ωB97X-D3(BJ) predicts that gaseous SrF2⁺ (doublet, cation of: strontium difluoride) has a distance between the central Sr atom and a coordinating F atom of 2.213 Å and a F–Sr–F angle of 52 degrees.